1. amorphous indium gallium oxide with an atomic In:Ga ratio of 3:1, In atom (bonded to 6 O; 3.77 Å from the defect) at interstitial H (charge -1; as H on metal; nearest metals Ga at 1.7 Å, In at 2.3 Å, Ga at 2.9 Å, Ga at 3.2 Å and In at 3.3 Å): LAK on r²SCAN geometries (remark: such values missed their lab check, which had only other elements; a learned potential made the glass; usually not the lowest form at this charge) ¹¹⁵In quadrupolar coupling constant C_Q 189 MHz
2. amorphous 2:3:1 indium-gallium-zinc oxide, In atom (bonded to 6 O; 3.99 Å from the defect) at an O vacancy with one H 2.1 Å away (charge -1; as H on metal; the missing O was bonded to 1 In and 2 Ga; the metals nearest to the vacant site are Ga at 1.6 Å, Ga at 1.6 Å, In at 2.3 Å, Ga at 3.5 Å and Ga at 3.8 Å): HSE06 on r²SCAN geometries (remark: such values missed their lab check, which had only other elements; a learned potential made the glass; metals trap two of the electrons, and in HSE06 such forms are almost never as stable as charge +1) ¹¹⁵In quadrupolar coupling constant C_Q -66 MHz
3. amorphous In-Zn oxide (In:Zn = 5:1), In atom (bonded to 6 O at 2.09 to 2.49 Å), defect-free, quenched sample 5: r²SCAN with semicore states (remark: such values missed their lab check, which had only other elements; a learned potential made the glass) ¹¹⁵In quadrupolar coupling constant C_Q -197 MHz
4. amorphous indium zinc oxide with an atomic In:Zn ratio of 2:1, In atom (bonded to 4 O at 2.04 to 2.09 Å), non-defective cell, melt-quench realization 7: r²SCAN with semicore states (remark: such values missed their lab check, which had only other elements; a learned potential made the glass) ¹¹⁵In quadrupolar coupling constant C_Q 133 MHz
5. amorphous 10:1:1 indium-gallium-zinc oxide, In atom (bonded to 5 O; 3.62 Å from the defect) at an O vacancy with one H 2.7 Å away (charge -1; as H on metal; the missing O was bonded to 3 In; the metals nearest to the vacant site are Ga at 1.6 Å, In at 2.1 Å, In at 2.1 Å, In at 2.2 Å and In at 3.9 Å): r2SCAN (remark: such values missed their lab check, which had only other elements; a learned potential made the glass; it may ionize in a larger cell; metals trap two of the electrons, and in HSE06 such forms are almost never as stable as charge +1) ¹¹⁵In quadrupolar coupling constant C_Q 199 MHz, quadrupolar asymmetry parameter ηQ 0.51
6. amorphous In-Ga oxide (In:Ga = 1:2), In atom (bonded to 6 O at 2.10 to 2.50 Å), defect-free, quenched sample 6: LAK on r²SCAN geometries (remark: such values missed their lab check, which had only other elements; a learned potential made the glass) ¹¹⁵In quadrupolar coupling constant C_Q 173 MHz
7. a-In2O3, In atom (bonded to 6 O; 3.48 Å from the defect) at interstitial H (charge -1; as H on metal; nearest metals In at 1.8 Å, In at 2.0 Å, In at 3.1 Å, In at 3.2 Å and In at 3.2 Å): r2SCAN (remark: such values missed their lab check, which had only other elements; a learned potential made the glass; usually not the lowest form at this charge) ¹¹⁵In quadrupolar coupling constant C_Q 167 MHz, quadrupolar asymmetry parameter ηQ 0.40
8. amorphous indium gallium oxide with an atomic In:Ga ratio of 2:1, In atom (bonded to 5 O; to 7 O without the defect; 2.70 Å from the defect) at an O vacancy (charge +2; the missing O was bonded to 1 In and 2 Ga; nearest metals Ga at 2.6 Å, In at 2.7 Å, In at 2.9 Å, Ga at 2.9 Å and Ga at 3.5 Å): HSE06 on r²SCAN geometries (remark: such values missed their lab check, which had only other elements; a learned potential made the glass; includes a lasting rearrangement of the glass) ¹¹⁵In quadrupolar coupling constant C_Q 267 MHz
9. low-density amorphous InGaZnO4 (5.24 g/cm³), In atom (with a share of the trapped electrons; neighbours O at 2.12, 2.12, 2.16 and 2.50 Å; nearest metal Zn at 2.69 Å; 1.7 Å from the defect) at an O vacancy with one H 2.5 Å away (charge -1; as H on metal; the missing O was bonded to 2 In and 2 Zn; the metals nearest to the vacant site are In at 1.7 Å, Zn at 1.8 Å, In at 2.1 Å, Zn at 2.3 Å and Ga at 3.4 Å): HSE06 on r²SCAN geometries (remark: such values missed their lab check, which had only other elements; a learned potential made the glass; it may ionize in a larger cell; metals trap two of the electrons, and in HSE06 such forms are almost never as stable as charge +1) ¹¹⁵In quadrupolar coupling constant C_Q -334 MHz, quadrupolar asymmetry parameter ηQ 0.53
10. amorphous 3:2:1 indium-gallium-zinc oxide, In atom (bonded to 6 O; 3.85 Å from the defect) at an O vacancy holding two H (charge 0; as two H on metals; the missing O was bonded to 1 In, 1 Ga and 1 Zn; nearest metals Ga at 1.8 Å, Zn at 1.9 Å, In at 2.2 Å, Ga at 3.2 Å and Ga at 3.5 Å): r2SCAN (remark: such values missed their lab check, which had only other elements; a learned potential made the glass) ¹¹⁵In quadrupolar coupling constant C_Q 162 MHz, quadrupolar asymmetry parameter ηQ 0.64
11. amorphous 2:1:1 indium-gallium-zinc oxide, In atom (bonded to 6 O; 3.85 Å from the defect) at an O vacancy holding two H (charge 0; as two H on metals; the missing O was bonded to 1 In, 2 Ga and 1 Zn; nearest metals Ga at 1.7 Å, Zn at 1.8 Å, In at 2.2 Å, Ga at 3.1 Å and In at 3.7 Å): r2SCAN (remark: such values missed their lab check, which had only other elements; a learned potential made the glass) ¹¹⁵In quadrupolar coupling constant C_Q 104 MHz, quadrupolar asymmetry parameter ηQ 0.69
12. amorphous 3:1:1 indium-gallium-zinc oxide, In atom (bonded to 6 O at 2.10 to 2.33 Å), non-defective cell, melt-quench realization 8: r²SCAN with semicore states (remark: such values missed their lab check, which had only other elements; a learned potential made the glass; the sign means little, as η is near 1) ¹¹⁵In quadrupolar coupling constant C_Q 254 MHz
13. amorphous indium gallium oxide with an atomic In:Ga ratio of 1:1, In atom (bonded to 5 O; 3.36 Å from the defect) at an O vacancy with one H 4.3 Å away (charge -1; as H on metal; the missing O was bonded to 1 In and 2 Ga; the metals nearest to the vacant site are Ga at 1.6 Å, Ga at 1.7 Å, In at 1.8 Å, Ga at 2.7 Å and Ga at 4.2 Å): HSE06 on r²SCAN geometries (remark: such values missed their lab check, which had only other elements; a learned potential made the glass; metals trap two of the electrons, and in HSE06 such forms are almost never as stable as charge +1) ¹¹⁵In quadrupolar coupling constant C_Q -238 MHz
14. amorphous indium zinc oxide with an atomic In:Zn ratio of 1:1, In atom (bonded to 5 O; 2.83 Å from the defect) at interstitial H (charge +1; as a hydroxyl; nearest metals Zn at 2.5 Å, Zn at 2.6 Å, Zn at 2.6 Å, In at 2.6 Å and In at 2.8 Å): HSE06 on r²SCAN geometries (remark: such values missed their lab check, which had only other elements; a learned potential made the glass; the sign means little, as η is near 1) ¹¹⁵In quadrupolar coupling constant C_Q -268 MHz
15. amorphous 2:1:3 indium-gallium-zinc oxide, In atom (neighbours O at 2.03, 2.05, 2.07 and 2.12 Å; nearest metal In at 3.11 Å; 2.44 Å from the defect) at an O vacancy (charge +2; the missing O was bonded to 2 In and 1 Zn; nearest metals Zn at 2.1 Å, In at 2.4 Å, In at 2.8 Å, Zn at 3.1 Å and Zn at 3.1 Å): LAK on r²SCAN geometries (remark: such values missed their lab check, which had only other elements; a learned potential made the glass; includes a lasting rearrangement of the glass) ¹¹⁵In quadrupolar coupling constant C_Q -281 MHz, quadrupolar asymmetry parameter ηQ 0.39
16. amorphous indium zinc oxide with an atomic In:Zn ratio of 1:2, In atom (bonded to 4 O and 1 H; to 5 O without the defect; 1.84 Å from the defect) at an O vacancy with one H 2.6 Å away (charge -1; as H on metal; the missing O was bonded to 2 In and 1 Zn; the metals nearest to the vacant site are Zn at 1.7 Å, In at 1.7 Å, In at 1.9 Å, In at 3.2 Å and Zn at 3.7 Å): HSE06 on r²SCAN geometries (remark: such values missed their lab check, which had only other elements; a learned potential made the glass; metals trap two of the electrons, and in HSE06 such forms are almost never as stable as charge +1) ¹¹⁵In quadrupolar coupling constant C_Q -198 MHz